Computed values

We ran DFT-r2SCAN on Ir₂Co₃ (space group #71) (-2.25% (001) biaxial strain, out-of-plane dimension fixed) and found that its magnetic moment is 1.19 Bohr magnetons per atom.